{"compound": "galena (PbS)", "space_group": "Fm-3m", "system": "(001) surface, 14.8 Å film", "experiment": "PbS (Fm-3m): ionisation energy = 5 eV (photoemission threshold)", "method": "HSE06 hybrid DFT", "ionisation energy [eV]": 4.57}
{"compound": "chalcopyrite MgSiN2", "space_group": "I-42d", "system": "(110) surface, 11.4 Å film", "method": "DFT (PBE)", "ionisation energy [eV]": 5.30}
{"compound": "CuPt-ordered In0.5Ga0.5Sb (11-20)", "system": "6.8 Å film", "method": "PBE+D3", "ionisation energy [eV]": 4.63}
{"compound": "ordered PbS0.5Se0.5 (100)", "space_group": "Pmn21", "system": "8.6 Å film", "method": "rSCAN", "ionisation energy [eV]": 4.71}
{"compound": "Sb2Se2Te", "space_group": "R3m", "system": "sheet, 2 layers", "method": "DFT (PBE)", "remark": "doubtful", "ionisation energy [eV]": 5.48}
{"compound": "BaTlSiH (11-20)", "space_group": "P3m1", "system": "4.5 Å film", "method": "HSE06@PBE", "ionisation energy [eV]": 3.74}
{"compound": "NbNO (110)", "space_group": "I41md", "system": "8.4 Å film", "method": "HSE06@PBE", "ionisation energy [eV]": 7.02}
{"compound": "CrOBr", "system": "two-dimensional (2D) nanosheet", "method": "rev-vdW-DF2", "ionisation energy [eV]": 5.37}